1. the aqueous cleavage of the Ge-O bond of GeF3-OSiH3 (a cluster model of SiGe's oxide) by HCl, 3 further explicit waters, etchant at 1 mol/L, its parts already together, associative path: LC-ωPBE-D3(BJ)/SMD//B3LYP-D4 (remark: this method missed its lab check) Gibbs free energy of the reactant complex relative to the separated reactants at 25 °C 36.3 kJ mol⁻¹, ΔG for forming the first intermediate, an adduct, from the separate reactants at 25 °C -23.3 kJ mol⁻¹, relative Gibbs energy of TS2 (Ge-O formation and H transfer, 25 °C, separated reactants = 0) -13.7 kJ mol⁻¹, G_rel of intermediate 2 (adduct, 25 °C, reference: reactants at infinite separation) -29.2 kJ mol⁻¹, ΔG(INT3, adduct) vs. separated reactants at 25 °C -37.2 kJ mol⁻¹, ΔG_IM4 relative to the sum of the isolated reactants (adduct, T = 25 °C) -12.5 kJ mol⁻¹
2. Ni(acac)2 adsorbed on Al/Ni-terminated NiAl(110) precovered with 21.9 Ni per nm², 1.64 nm² cell, acac: acetylacetonate: r2SCAN+rVV10//rev-vdW-DF2 (remark: the same calculation in rev-vdW-DF2 missed its lab check on clean surfaces; may include the slab's own magnetism; the program warned about an electronic state) energy of adsorption (negative = exothermic) -3.41 eV
3. tetragonal (P42/nmc) HfO2 co-doped with Al on 6.25% and Ce on 3.12% of the cation sites, with compensating vacancies on 1.56% of the O sites, fully relaxed Hf29Al2CeO63 supercell, one special quasi-random structure: HSE06 (remark: not checked against measurements; the tetragonal cell is distorted, and is tetragonal only on average) min(apc, bpc, cpc) 5.063 angstrom, intermediate pseudo-cubic cell parameter 5.085 angstrom, maximum pseudocubic lattice parameter 5.208 angstrom
4. gaseous CH2FCH2, name: 2-fluoroethyl radical: ωB97X-D3(BJ) C–C distance 1.478 angstrom, shortest carbon–hydrogen bond length 1.082 angstrom, longest bonded C–H distance 1.101 angstrom, C–F bond length 1.395 angstrom